According to PBEsol ΔSCF on r2SCAN+rVV10 geometries, an F atom (bonded to Si, and to Hf of the surface) of intact adsorbed SiF2 on amorphous HfO2 with 6.7 OH per nm² (coverage 0.84 per nm²) (remark: its lab check passed, but had no case like this; one small patch, and a learned potential made the glass) has a F 1s core-level binding energy (CLBE, from the surface's pre-adsorption vacuum level, aligned to one measured peak) of 690.32 eV.
At the PBEsol ΔSCF on r2SCAN+rVV10 geometries level, an F atom (bonded to 2 Cu of the surface; F-surface Cu 2.05 to 2.10 Å; one of 2 alike) of reacted SF6 (split into F3S (with no bond to the surface) and 3 × F (on Cu)) on clean Cu(100) (adsorbate coverage of 0.99 per nm²) (remark: its lab check passed, but had no case like this; other products may be lower) shows a F 1s core-level binding energy relative to E_F (calibrated against one experimental peak) of 683.64 eV.
At the PBEsol ΔSCF on r2SCAN+rVV10 geometries level, an F atom (bonded to C; one of 6 alike) of intact adsorbed hexafluoroacetylacetone (enol) on amorphous Al2O3 with 7.2 F per nm² (coverage 0.90 per nm²) (remark: its lab check passed, but had no case like this; one small patch, and a learned potential made the glass; the surface is metastable, as it has a lower form) shows a F 1s core-level binding energy (CLBE, from the surface's pre-adsorption vacuum level, aligned to one measured peak) of 694.59 eV.
At the HSE06 ΔSCF on r2SCAN+rVV10 geometries level, an F atom (bonded to C, and to Al of the surface) of intact adsorbed octafluorocyclobutane on bare AlN(10-10) (coverage 1.08 per nm²) (remark: its lab check passed, but had no case like this; less sure, as electrons probably drifted into a level that the hole pulls down) shows a F 1s core-level binding energy (CLBE, from the surface's pre-adsorption vacuum level, aligned to one measured peak) of 694.43 eV.
According to PBEsol ΔSCF on r2SCAN+rVV10 geometries, an F atom (bonded to C) of intact adsorbed CF on Ru(0001) surface with a monolayer of hydrogen adsorbed at fcc hollow sites (adsorbate coverage of 0.99 per nm²) (remark: its lab check passed, but had no case like this; at best metastable, as a reacted form is lower; a bond of the surface opens) has a F 1s core-level binding energy relative to E_F (calibrated against one experimental peak) of 686.02 eV.
At the r2SCAN ΔSCF on r2SCAN+rVV10 geometries level, an F atom (bonded to Ga of the surface; one of 2 alike) of reacted SF6 (split into F3S (with no bond to the surface) and 3 × F (on Ga)) on clean GaAs(110) (adsorbate coverage of 0.74 per nm²) (remark: its lab check passed, but had no case like this; other products may be lower) shows a F 1s core-level binding energy (CLBE, from the surface's pre-adsorption vacuum level, aligned to one measured peak) of 689.46 eV.